LDA run on TlI, (110) surface slab, about 15 Å thick, with potassium in place of the outermost thallium finished: calculated energy band gap = 1.8 eV
SevenNet-l3i5 (machine-learned potential) run on PtPdGeSi in No. 31, (100) surface, t_film = 3.6 Å finished: surface energy σ = 0.8 J/m^2
PBE run on nisbite (NiSb₂), (100) surface, t_film = 7.8 Å finished: surface energy σ = 1.0 J/m^2
PBEsol run on Co₂Pt₃Ni in No. 12, (100) surface, t_film = 6.5 Å finished: surface energy σ = 2.1 J/m^2
HSE06 run on ZrSnS₄ in No. 10, 2D form, thickness of 2 layers finished: E_vac − E_VBM = 7.2 eV
r2SCAN run on SrZrPd₂Sb₂ in No. 160 finished: calculated E_gap (HOMO-LUMO) = 0.135 eV
PBEsol run on Hf3TiN4 in Pm-3m, Zr substituting for Ti, 1 in 4 (remark: doubtful) finished: ΔE_sub = -0.2 eV
MACE-MPA-0 (machine-learned potential) run on InCu₃O₂ in No. 166 finished: frequency of the lowest Γ-point optical mode (negative values denote imaginary frequencies) = 37.62 cm^-1
r2SCAN run on InAl2P2As in P3m1, (11-20) surface, 6.0 Å film finished: E_vac − E_VBM = 5.7 eV
PBE+D3(BJ) run on MoAsI in No. 160 finished: unit-cell parameter a = 3.404 angstrom, c-axis lattice parameter = 19.05 angstrom, ρ_calc = 7.758 g/cm³, ⟨dNN⟩ = 2.621 angstrom, average interlayer spacing = 6.352 angstrom
PBE run on ordered Ge₀.₄Si₀.₆C in No. 156, neutral carbon-on-germanium antisite defect (site 1 of 2), supercell size: 40 atoms, reference: pure elements finished: E_form = 2.4 eV
PBE run on VCoSi in No. 62, (100) surface, t_film = 6.0 Å (remark: doubtful) finished: electronic density of states near the Fermi level (within about 0.2 eV) = 0.851 states/eV per atom
SevenNet-l3i5 (machine-learned potential) run on TaNbO5 in Pmm2, neutral O vacancy (site 2 of 7), 28-atom cell, from the pure elements finished: E_form = 4.9 eV
r2SCAN run on AlN in No. 225, (001) surface, t_film = 6.1 Å finished: E_vac − E_VBM = 5.0 eV [measured: AlN (P63mc): ionisation energy 9.5 eV (air-exposed epitaxial film, unchanged after sputter and anneal, synchrotron ARUPS)]
HSEsol run on 4H-Ge in P63/mmc, (0001) surface, 13.4 Å film, hydrogen-capped finished: E_vac − E_VBM = 4.7 eV
PBE run on NaBa6Sc in P-6m2, neutral Sc-on-Ba antisite (site 2 of 2), 24-atom cell finished: electronic density of states near the Fermi level (within about 0.4 eV) = 1.918 states/eV per atom
r2SCAN run on HfZr₅Au₂Ag in No. 42, (100) surface, t_film = 4.6 Å finished: surface energy σ = 1.8 J/m^2
PW91 run on PdAgCuIn in No. 156, (112̄0) surface, t_film = 9.1 Å (remark: doubtful: it includes the strain energy of another functional's geometry) finished: surface energy σ = 0.7 J/m^2
SevenNet-l3i5+D3(BJ) (machine-learned potential) run on MgHfTiO₅ in No. 12 finished: bulk modulus K = 156 GPa
PBEsol run on CoFe, (110) film, about 10 Å thick finished: electronic density of states near the Fermi level (within about 0.2 eV) = 0.661 states/eV per atom, spin polarisation of the electronic states near the Fermi level = -52.08 %, max. atomic spin moment ms = 2.847 μB
CHGNet 0.3.0 (machine-learned potential) run on Si₅C₃, 2D form finished: average in-plane Young's modulus of the sheet = 62.19 N/m
r2SCAN run on InGa₄AlN₆ in No. 156 (remark: doubtful: it includes the strain energy of another functional's geometry) finished: enthalpy of formation = -0.6 eV/atom
PBE0@PBE run on Janus SnSSe in No. 156, 2D form, thickness of 2 layers finished: calculated minimum direct band gap = 2.653 eV
PBE+D3(BJ) run on LiCuIn2Te4 in I-4 finished: Debye temperature (elastic) = 180.6 K